Computed values

Task: estimate the DFT-PBEsol result for a (100)-oriented surface of LaCuZnGa2 (#119) (t_film = 4.3 Å).
Answer: E_vac − E_F 4.02 eV

Task: estimate the r2SCAN+SOC result for a (100)-oriented surface of BaAl2Sn2 (#129) (t_film = 5.1 Å).
Answer: E_vac − E_F 3.77 eV